Calculated properties

Within r²SCAN, an additional S atom in a-W2N (energetically preferred site, mean of the cells) (remark: a most stable site has a host atom moved to another place, and a lower one may have been missed; a learned potential made the glass) is found to have a r_min from S to the host of 2.34 angstrom and a coordination of S of 6.7.